SbS$_2$, Bi$_{S}$ defect (next to 1 Sb) in a sheet, 1 in 20 | DFT-HSE06 (remark: doubtful: the cells may differ in a second way, such as a distortion that only some of them made, so their differences needn't come from the stated change) | ionization potential 5.15 eV